Crystal, Symmetry, System, Theory, Remark, Result
LaGa2, "P6/mmm, #191", -, GGA-PBEsol, -, DOS within ~0.4 eV of E_F 0.633 states/eV per atom; polycrystalline shear modulus in the Voigt-Reuss-Hill approximation 56.62 GPa; E_Hill 135.4 GPa; elastic modulus C11 166.0 GPa; elastic modulus C12 41.42 GPa; elastic modulus C13 40.36 GPa
In4GaTe4Se, Imm2, "(100) surface, 6.4 Å film", GGA-PBEsol, -, E_surf 0.4 J m-2
Na2MnSiSe4, "P-4, #81", "neutral Mn on the Na site (MnNa) (site 3 of 3), 32-atom cell", r2SCAN meta-GGA, -, average displacement of first-nearest-neighbor atoms away from the defect site -0.219 Å; max. displacement of host atoms 0.278 Å
Rb2YScS4, P-3m1, -, DFT-LDA, -, hole eff. mass (directional harmonic avg.) 0.617 m_e
NbPd9Ag2, P4/mmm, -, optB86b-vdW, -, DOS within ~0.4 eV of E_F 0.846 states/eV per atom
LaAgO, "P4/nmm, #129", "(100) surface, 12.0 Å film", HSE06 hybrid DFT, doubtful, WF 2.1 eV
KGeTe3, "P-1, #2", -, r2SCAN+rVV10, -, conduction-band effective mass 0.57 m_e
Y2Pt3CuGa4, "C222, #21", -, HSE12s, -, DOS within ~0.4 eV of E_F 0.434 states/eV per atom